First-principles data

Task: estimate the harmonic transition-state theory on rev-vdW-DF2 result for the reaction Ru(EtCp)(dmpd)* → Ru(EtCp)* + dmpd* on Ru(10-15) precovered with 5.9 CO per nm² (1.69 nm² cell, dmpd: 2,4-dimethylpentadienyl) (remark: this method missed its lab check on clean surfaces' barriers; the barrier may be too high, as the path starts above the reactants' lowest state; any barrier to entering the layer is left out; only an estimate, as no saddle converged; may be too fast, as any rise to the separated fragments isn't counted).
Answer: log10(sr) at 300 °C, with sr the reactive sticking coefficient without blocking by the layer 0.0